Calculated properties

DFT (PBEsol) predicts that the band of the antisymmetric N-H stretch of weakly hydrogen-bonded NH2 bonded to Si (5 modes per cell) at the reacting site before the step N-H* + Hf(NEtMe)4 → N-Hf(NEtMe)3* + HNEtMe on β-Si3N4(0001) with surface densities of 6.0 nm⁻² for NH2 and 6.0 nm⁻² for NH (1.5 nm² cell) (remark: such values missed their lab check in r2SCAN+rVV10) has an intensity-weighted band centre (harmonic) of 3509 cm^-1.
HSE06 ΔSCF on r2SCAN+rVV10 geometries gives a surface F atom (bonded to Al; 0.3 Å above the adsorbate-free surface's top heavy atom) beside intact adsorbed aniline on a-Al2O3 with F coverage of 7.2 nm⁻² (coverage 0.90 per nm²) (remark: its lab check passed, but had no case like this; one small patch, and a learned potential made the glass; the surface is metastable, as it has a lower form; a bond of the surface opens) a F 1s BE (vs. E_vac of the adsorbate-free surface, one-point calibration to experiment) of 691.33 eV.
r2SCAN+rVV10 gives one NO molecule in amorphous SiO2 (at one cell's bottleneck, in a ring of 7 Si and 7 O atoms, centred 2.07 Å from the nearest atom of the undisturbed glass, closest contact N to O 2.58 Å, at the transition state) (remark: a learned potential made the glass; the search can miss sites where the gas takes an electron or reacts) a net charge of the molecule from Bader analysis of -0.02 e, a molecular spin population as a fraction of that of the isolated molecule of 0.97, a length of the intramolecular bond (r_intra) of 1.167 Å, a maximum displacement d_max of any glass atom of 0.56 Å and a strain energy of the glass network of 0.32 eV.
HISS gives a N-on-Si substitution in zinc-blende SiGe (an ordered alloy, net spin 1 μB at charge 0 and 0 μB at charge -1, in a metastable form at charge -1) (remark: the same atoms are lower as another defect; such values missed their lab check) a structural relaxation energy of the q = 0 state from the atomic positions of the q = -1 state of 0.04 eV, a Huang–Rhys factor in charge state 0, starting from the geometry of charge state -1 of 1.3, an effective phonon frequency ħΩ for charge state 0 in the 0/-1 configuration coordinate diagram of 28 meV, a structural relaxation energy of the q = -1 state from the atomic positions of the q = 0 state of 0.04 eV, a Huang–Rhys factor in charge state -1, starting from the geometry of charge state 0 of 1.3 and an effective phonon frequency ħΩ for charge state -1 in the 0/-1 configuration coordinate diagram of 28 meV.